Computed values

## silver chromate (No. 227), n-type carriers
HSE06+SOC results
thermoelectric power at 900 K and a carrier density of 1e+18 cm⁻³: -849 μV/K
thermoelectric power at 900 K and a carrier density of 1e+19 cm⁻³: -650 μV/K
thermoelectric power at 900 K and a carrier density of 1e+20 cm⁻³: -452 μV/K
thermoelectric power at 900 K and a carrier density of 1e+21 cm⁻³: -254 μV/K

## omeiite (OsAs2) (Pnnm), electrons
r²SCAN+SOC results
remark: The undoped crystal's own electrons and holes change the coefficient by 10 μV/K or more up to 10¹⁸ per cm³ at 600 K and up to 10¹⁹ at 900 K, and the second set's often at heavier doping and lower temperature too. Those values hang on the gap, and on giving electrons and holes the same relaxation time. r2SCAN usually makes a gap too narrow. HSE06 gives these bands a gap of 1.20 eV
thermoelectric power at 900 K and a carrier density of 1e+18 cm⁻³: -255 μV/K
thermoelectric power at 900 K and a carrier density of 1e+19 cm⁻³: -467 μV/K
thermoelectric power at 900 K and a carrier density of 1e+20 cm⁻³: -365 μV/K
thermoelectric power at 900 K and a carrier density of 1e+21 cm⁻³: -177 μV/K

## Hf2ZrNi4Sb4 (No. 121), positive charge carriers (holes)
r²SCAN+SOC results
remark: The undoped crystal's own electrons and holes change the coefficient by 10 μV/K or more up to 10¹⁸ per cm³ at 600 K and up to 10¹⁹ at 900 K, and the second set's often at heavier doping and lower temperature too. Those values, of which some even have their sign reversed, hang on the gap, and on giving electrons and holes the same relaxation time. HSE06 gives these bands a gap of 0.87 eV
thermoelectric power at 900 K and a carrier density of 1e+18 cm⁻³: -37 μV/K
thermoelectric power at 900 K and a carrier density of 1e+19 cm⁻³: 400 μV/K
thermoelectric power at 900 K and a carrier density of 1e+20 cm⁻³: 371 μV/K
thermoelectric power at 900 K and a carrier density of 1e+21 cm⁻³: 182 μV/K

## Ag5VO4F2 (No. 38), positive charge carriers (holes)
HSE06+SOC results
thermoelectric power at 900 K and a carrier density of 1e+18 cm⁻³: 770 μV/K
thermoelectric power at 900 K and a carrier density of 1e+19 cm⁻³: 572 μV/K
thermoelectric power at 900 K and a carrier density of 1e+20 cm⁻³: 374 μV/K
thermoelectric power at 900 K and a carrier density of 1e+21 cm⁻³: 176 μV/K

## AlTi4N3 (No. 194), positive charge carriers (holes)
HSE06+SOC results
thermoelectric power at 900 K and a carrier density of 1e+18 cm⁻³: -33 μV/K
thermoelectric power at 900 K and a carrier density of 1e+19 cm⁻³: -33 μV/K
thermoelectric power at 900 K and a carrier density of 1e+20 cm⁻³: -30 μV/K
thermoelectric power at 900 K and a carrier density of 1e+21 cm⁻³: -11 μV/K

## Dion–Jacobson layered perovskite rubidium calcium niobate, n-type carriers
HSE06+SOC results
thermoelectric power at 900 K and a carrier density of 1e+18 cm⁻³: -560 μV/K
thermoelectric power at 900 K and a carrier density of 1e+19 cm⁻³: -363 μV/K
thermoelectric power at 900 K and a carrier density of 1e+20 cm⁻³: -183 μV/K
thermoelectric power at 900 K and a carrier density of 1e+21 cm⁻³: -60 μV/K

## olivine LiMgAsO4, n-type carriers
r²SCAN+SOC results
thermoelectric power at 900 K and a carrier density of 1e+18 cm⁻³: -552 μV/K
thermoelectric power at 900 K and a carrier density of 1e+19 cm⁻³: -355 μV/K
thermoelectric power at 900 K and a carrier density of 1e+20 cm⁻³: -172 μV/K

## BiMgTeO6 (No. 163), positive charge carriers (holes)
HSE06+SOC results
thermoelectric power at 900 K and a carrier density of 1e+18 cm⁻³: 9 μV/K
thermoelectric power at 900 K and a carrier density of 1e+19 cm⁻³: 9 μV/K
thermoelectric power at 900 K and a carrier density of 1e+20 cm⁻³: 10 μV/K
thermoelectric power at 900 K and a carrier density of 1e+21 cm⁻³: 14 μV/K

## beta-tridymite silica, n-type carriers
HSE06+SOC results
thermoelectric power at 900 K and a carrier density of 1e+18 cm⁻³: -573 μV/K
thermoelectric power at 900 K and a carrier density of 1e+19 cm⁻³: -375 μV/K
thermoelectric power at 900 K and a carrier density of 1e+20 cm⁻³: -186 μV/K

## Sr4SbAsO (I4mm), holes
HSE06+SOC results
thermoelectric power at 900 K and a carrier density of 1e+18 cm⁻³: 618 μV/K
thermoelectric power at 900 K and a carrier density of 1e+19 cm⁻³: 421 μV/K
thermoelectric power at 900 K and a carrier density of 1e+20 cm⁻³: 231 μV/K
thermoelectric power at 900 K and a carrier density of 1e+21 cm⁻³: 88 μV/K

## YAsOSe2 (P4/nmm), holes
r²SCAN+SOC results
remark: The undoped crystal's own electrons and holes change the coefficient by 10 μV/K or more up to 10¹⁸ per cm³ at 300 K, up to 10¹⁹ at 600 K and up to 10²⁰ at 900 K, and the second set's often at heavier doping and lower temperature too. Those values, of which some even have their sign reversed, hang on the gap, and on giving electrons and holes the same relaxation time. r2SCAN usually makes a gap too narrow
thermoelectric power at 900 K and a carrier density of 1e+18 cm⁻³: -55 μV/K
thermoelectric power at 900 K and a carrier density of 1e+19 cm⁻³: -34 μV/K
thermoelectric power at 900 K and a carrier density of 1e+20 cm⁻³: 94 μV/K
thermoelectric power at 900 K and a carrier density of 1e+21 cm⁻³: 128 μV/K

## ZrRhSb (F-43m), electrons
HSE06+SOC results
thermoelectric power at 900 K and a carrier density of 1e+18 cm⁻³: -778 μV/K
thermoelectric power at 900 K and a carrier density of 1e+19 cm⁻³: -582 μV/K
thermoelectric power at 900 K and a carrier density of 1e+20 cm⁻³: -385 μV/K
thermoelectric power at 900 K and a carrier density of 1e+21 cm⁻³: -194 μV/K

## P-phase copper(I) tetrathiomolybdate, n-type carriers
r²SCAN+SOC results
remark: The undoped crystal's own electrons and holes change the coefficient by 10 μV/K or more up to 10¹⁸ per cm³ at 900 K, and the second set's often at heavier doping and lower temperature too. Those values hang on the gap, and on giving electrons and holes the same relaxation time. r2SCAN usually makes a gap too narrow. HSE06 gives these bands a gap of 1.82 eV
thermoelectric power at 900 K and a carrier density of 1e+18 cm⁻³: -553 μV/K
thermoelectric power at 900 K and a carrier density of 1e+19 cm⁻³: -565 μV/K
thermoelectric power at 900 K and a carrier density of 1e+20 cm⁻³: -371 μV/K
thermoelectric power at 900 K and a carrier density of 1e+21 cm⁻³: -183 μV/K

## Zn(AsF6)F (No. 74), positive charge carriers (holes)
HSE06+SOC results
thermoelectric power at 900 K and a carrier density of 1e+18 cm⁻³: 750 μV/K
thermoelectric power at 900 K and a carrier density of 1e+19 cm⁻³: 551 μV/K
thermoelectric power at 900 K and a carrier density of 1e+20 cm⁻³: 353 μV/K
thermoelectric power at 900 K and a carrier density of 1e+21 cm⁻³: 158 μV/K

## CsAs4F13 (No. 82), n-type carriers
HSE06+SOC results
thermoelectric power at 900 K and a carrier density of 1e+18 cm⁻³: -730 μV/K
thermoelectric power at 900 K and a carrier density of 1e+19 cm⁻³: -532 μV/K
thermoelectric power at 900 K and a carrier density of 1e+20 cm⁻³: -333 μV/K
thermoelectric power at 900 K and a carrier density of 1e+21 cm⁻³: -130 μV/K

## CaAl2Si2 (No. 164), n-type carriers
HSE06+SOC results
thermoelectric power at 900 K and a carrier density of 1e+18 cm⁻³: -51 μV/K
thermoelectric power at 900 K and a carrier density of 1e+19 cm⁻³: -54 μV/K
thermoelectric power at 900 K and a carrier density of 1e+20 cm⁻³: -79 μV/K
thermoelectric power at 900 K and a carrier density of 1e+21 cm⁻³: -74 μV/K